{"compound": "gaseous GeCl2I", "system": "name: dichloroiodogermyl radical", "method": "binary-encounter-Bethe (BEB) theory on G0W0 levels//ωB97X-D3(BJ)", "remark": "not checked against measurements", "electron energy at the peak of the ionisation cross section [eV]": 60}
{"compound": "α-Al2O3", "space_group": "R-3c, rhombohedral", "system": "Hf_Al–Hf_Al complex, in its lowest form at each charge", "method": "HSE06", "remark": "the spin is unsure; the supercell may bias an open shell's anisotropy; not checked against measurements", "minimum principal component of the elastic dipole tensor for q = 0 (positive = expansive) [eV]": 29.3, "P2 (q = 0), elastic dipole tensor eigenvalue with P1 ≤ P2 ≤ P3 (positive for expansion) [eV]": 35.8, "largest eigenvalue of the defect force-dipole tensor at charge 0 (positive when the defect expands the lattice) [eV]": 47.0}